First-principles data

## Nb5Se4 in I4/m, +1.5% strain applied along the [100] axis
DFT (PBEsol) results
N(E) within ~0.2 eV of E_F: 0.528 states/eV per atom
ΔE vs. the undeformed cell: 1.122 meV per atom
longitudinal stress in uniaxial tension (+) or compression (−): 1.419 GPa

## GdZnGa in P6_3/mmc
DFT (PBEsol) results
net magnetic moment μ: 2.42 Bohr magnetons per atom

## Ca2Ni3CuGaSi in P3m1
DFT (PBEsol) results
elastic constant C33: 105.5 GPa
elastic constant C44: 20.27 GPa
Voigt-Reuss-Hill Poisson ratio ν_VRH: 0.278
aggregate compressional wave velocity V_P: 5.082 km s⁻¹
polycrystalline transverse sound velocity: 2.820 km s⁻¹
Debye temperature derived from elastic moduli: 362.4 K

## HgPbSTe in R3m
DFT (PBEsol) results
E_f: -0.12 eV atom⁻¹

## InGa4As3Bi2 in R3m, on the lattice of InGa4As3Sb2
r2SCAN meta-GGA results
average nearest-neighbor distance: 2.525 Å
average distance from the Bi site to its 4 nearest neighbors: 2.649 Å

## ZrVMo2N4 in P3m1
r2SCAN meta-GGA results
N(E) within ~0.2 eV of E_F: 0.459 states/eV per atom

## MgMn2Pt9 in P4/mmm
DFT (PBEsol) results
remark: without LO-TO splitting
highest Γ-point phonon frequency: 292 1/cm

## SrNiCuSi in P63mc, +1.6% uniaxial strain along [11-20]
HSE06 hybrid DFT results
computed energy band gap: 0.00 eV

## C7H5P in Pc, at a pressure of 0.5 GPa
HISS results
computed energy band gap: 3.82 eV

## C3H5Br5NNb in Pna2_1, at the lattice parameters of C3H5Cl5NNb
r2SCAN+D3(BJ) results
average nearest-neighbor distance: 1.635 Å
mean first-shell distance at the Br site: 2.472 Å

## Co5PdGe3 in Amm2
MACE-MPA-0 (machine-learned potential) results
atomic volume: 12.7 Å^3/atom

## CTe2 in Pbcn
PBEsol+D3(BJ) results
remark: doubtful
directional harmonic mean hole mass ⟨1/m_h*⟩⁻¹: 0.521 m0

## In3GaTeS3 in Pm, (001) plane strained biaxially by -0.5%
DFT (PBEsol) results
ΔE vs. the undeformed cell: 0.312 meV per atom
mean in-plane stress σ_∥ (positive = tensile): -0.340 GPa

## Mg2AuCu3 in R-3m
PET-OMat-S (machine-learned potential) results
remark: without LO-TO splitting
highest Γ-point phonon frequency: 291 1/cm

## YScCO in R-3m
SevenNet-0 (machine-learned potential) results
atomic volume: 15.6 Å^3/atom

## CuAl2-type Mo2B, (001) plane strained biaxially by +1%
r2SCAN meta-GGA results
N(E) within ~0.2 eV of E_F: 0.678 states/eV per atom
ΔE vs. the undeformed cell: 3.936 meV per atom
mean in-plane stress σ_∥ (positive = tensile): 4.963 GPa